[HSE06] a Ga vacancy near the interface of Al2O3 on As-terminated In0.5Ga0.5As(001), 2.4 Å into the In0.5Ga0.5As from interface 2, the lower As-terminated (001) face of In0.5Ga0.5As against Al2O3, at a site bonded to 4 As (remark: one site in one model; this method missed its lab check): Fermi contact coupling of 75As at the atom carrying the most spin, charge state -2 = 22.4 MHz